Simulation summary

Calculations on the (001) face of orthorhombic TiCoSi (space group Pnma, #62) (6.9 Å film) with PBE yield a surface formation energy of 2.67 J m-2.